DFT results

Task: estimate the vdW-DF2 result for Zr₂Pd₉Ga in No. 123.
Answer: density of states N(E) averaged over approximately EF ± 0.4 eV 0.295 states/eV per atom

Q: What does DFT-PBEsol give for Sn(Ga) in MnGaGe in No. 129 (site fraction 1/8)?
A: The density of states N(E) averaged over approximately EF ± 0.4 eV is 0.604 states/eV per atom, the spin polarisation in the vicinity of the Fermi level is -43.43 % and the maximum atom-resolved spin moment is 1.795 μ_B.

Task: estimate the r²SCAN+SOC result for Sn₃SiGe₄ in No. 8.
Answer: density of states N(E) averaged over approximately EF ± 0.4 eV 0.079 states/eV per atom

Q: What does DFT (LDA) give for Pb(In) in InAl₂C in No. 194 (site fraction 1/8)?
A: The density of states N(E) averaged over approximately EF ± 0.4 eV is 0.161 states/eV per atom.

Q: What does GFN1-xTB (tight binding) give for Nb₃S₄ in No. 176?
A: The density of states N(E) averaged over approximately EF ± 0.4 eV is 0.954 states/eV per atom.

Q: What does DFT-PBEsol give for Zr₅AlSn₃ in No. 193?
A: The density of states N(E) averaged over approximately EF ± 0.4 eV is 0.650 states/eV per atom.

Task: estimate the DFT-PBEsol result for neutral Rh(Ge) in CaRh₂GaGe in No. 107 (25-atom supercell).
Answer: density of states N(E) averaged over approximately EF ± 0.4 eV 0.474 states/eV per atom

Task: estimate the HSE12s result for TaRuCu in No. 107.
Answer: density of states N(E) averaged over approximately EF ± 0.4 eV 0.359 states/eV per atom

Task: estimate the hybrid DFT (HSE06) result for neutral Si(Ge) (site 2 of 8) in SnGe₄Si in No. 6 (24-atom supercell).
Answer: density of states N(E) averaged over approximately EF ± 0.4 eV 0.019 states/eV per atom

Task: estimate the DFT-PBEsol result for TiRhCo4 in F-43m.
Answer: density of states N(E) averaged over approximately EF ± 0.4 eV 1.265 states/eV per atom, spin polarisation in the vicinity of the Fermi level -56.32 % and maximum atom-resolved spin moment 1.548 μ_B

Task: estimate the hybrid DFT (HSE06) result for Ga substituting for Sn in a sheet of ZrSnSe4 (25% Ga).
Answer: density of states N(E) averaged over approximately EF ± 0.4 eV 0.275 states/eV per atom

Q: What does DFT (r2SCAN) give for Ge₅Te₆ in No. 12?
A: The density of states N(E) averaged over approximately EF ± 0.4 eV is 0.481 states/eV per atom.

Task: estimate the optPBE-vdW result for P substituting for C in rock-salt ThC in Fm-3m (1 in 16).
Answer: density of states N(E) averaged over approximately EF ± 0.4 eV 0.467 states/eV per atom

Task: estimate the hybrid DFT (HSE06) result for TiPt₂Al in No. 123.
Answer: density of states N(E) averaged over approximately EF ± 0.4 eV 0.510 states/eV per atom

Task: estimate the r²SCAN+SOC result for Ba2PdCu3Sb4 in P-4m2 (remark: doubtful).
Answer: density of states N(E) averaged over approximately EF ± 0.4 eV 0.371 states/eV per atom

Q: What does r²SCAN+SOC give for Nb(Zr) in AlB2-type zirconium diboride (site fraction 1/8)?
A: The density of states N(E) averaged over approximately EF ± 0.4 eV is 0.144 states/eV per atom.

Q: What does hybrid DFT (HSE06) give for N(C) (next to 1 Si and 3 Ti) in WTiSi₃C₅ in No. 156 (site fraction 1/20) (remark: doubtful: the cells may differ in a second way, such as a distortion that only some of them made, so their differences needn't come from the stated change)?
A: The density of states N(E) averaged over approximately EF ± 0.4 eV is 0.212 states/eV per atom.

Q: What does optB88-vdW give for pyrochlore Ca₂Ru₂O₇?
A: The density of states N(E) averaged over approximately EF ± 0.4 eV is 0.688 states/eV per atom.

Q: What does DFT (r2SCAN) give for ZrRhP in Pnma?
A: The density of states N(E) averaged over approximately EF ± 0.4 eV is 0.241 states/eV per atom.

Q: What does DFT (LDA) give for Ag₂In₅ in No. 139?
A: The density of states N(E) averaged over approximately EF ± 0.4 eV is 0.397 states/eV per atom.

Q: What does PBEsol+D3(BJ) give for B1 cadmium oxide?
A: The density of states N(E) averaged over approximately EF ± 0.4 eV is 0.284 states/eV per atom.

Task: estimate the DFT (r2SCAN) result for neutral V(Ta) (site 1 of 3) in Ta₃NbC in No. 2 (30-atom supercell).
Answer: density of states N(E) averaged over approximately EF ± 0.4 eV 0.640 states/eV per atom

Task: estimate the DFT-PBEsol result for uranium oxyselenide in No. 129 (remark: doubtful).
Answer: density of states N(E) averaged over approximately EF ± 0.4 eV 1.735 states/eV per atom and spin polarisation in the vicinity of the Fermi level 92.62 %

Task: estimate the HSE03 result for Rh₂PtAl in No. 119.
Answer: density of states N(E) averaged over approximately EF ± 0.4 eV 0.816 states/eV per atom

Task: estimate the TM result for Be(Co) in Co₂ZrSi₂ in No. 139 (site fraction 1/10).
Answer: density of states N(E) averaged over approximately EF ± 0.4 eV 0.544 states/eV per atom

Q: What does vdW-DF-C09 give for Se substituting for P (4-fold site) in Sr3Ag2Zn2P4 in P-3m1 (1 in 16)?
A: The density of states N(E) averaged over approximately EF ± 0.4 eV is 0.159 states/eV per atom.

Task: estimate the v2-sregTM result for CrCo₄Ga₃ in No. 123.
Answer: density of states N(E) averaged over approximately EF ± 0.4 eV 0.549 states/eV per atom and maximum atom-resolved spin moment 1.575 μ_B

Q: What does r²SCAN+SOC give for Hf₂CoSi₂ in No. 12?
A: The density of states N(E) averaged over approximately EF ± 0.4 eV is 0.558 states/eV per atom.

Task: estimate the DFT-PBEsol result for Ge(Al) in Cr₅Al in No. 65 (site fraction 1/4) (remark: doubtful: the moment doesn't fit the electron count, so bands are partly filled on this k-mesh).
Answer: density of states N(E) averaged over approximately EF ± 0.4 eV 0.613 states/eV per atom, spin polarisation in the vicinity of the Fermi level 2.54 %, net spin magnetisation per cell 9.839 μ_B and maximum atom-resolved spin moment 1.506 μ_B

Task: estimate the SCAN+rVV10 result for Nb(Ta) (next to 6 Mo and 2 Ta) in Ta₂Mo in No. 164 (site fraction 1/24).
Answer: density of states N(E) averaged over approximately EF ± 0.4 eV 0.956 states/eV per atom

Task: estimate the hybrid DFT (HSE06) result for VPd12 in Im-3.
Answer: density of states N(E) averaged over approximately EF ± 0.4 eV 0.817 states/eV per atom, modulus of rigidity (Hill average) 46.53 GPa, Young's modulus E in the Hill approximation 127.4 GPa, single-crystal elastic constant C11 243.0 GPa, single-crystal elastic constant C12 121.4 GPa and single-crystal elastic constant C44 38.85 GPa

Q: What does DFT-PBEsol give for VIrAl₂ in No. 225?
A: The density of states N(E) averaged over approximately EF ± 0.4 eV is 0.605 states/eV per atom, the spin polarisation in the vicinity of the Fermi level is 64.49 % and the maximum atom-resolved spin moment is 2.032 μ_B.